Computed values

## clean Si(100)-p(2×2) buckled-dimer surface after addition of 13.5 H atoms per nm², recoil ejection of SiH3 from the surface, kick along the outward normal to the group SiH3 as a whole, which has 1 Si-Si bond to the surface and whose Si lies 0.90 Å below the highest atom, 1.18 nm² cell at 0 K, one trajectory after a recoil of 3.858 eV
r2SCAN molecular dynamics results
gain in potential energy (at 10.62 fs): 0.65 eV
gain in potential energy (at 23.44 fs): 1.56 eV
gain in potential energy (at 38.84 fs): 2.31 eV
gain in potential energy (at 63.04 fs): 3.03 eV
gain in potential energy (at 96.04 fs): 3.39 eV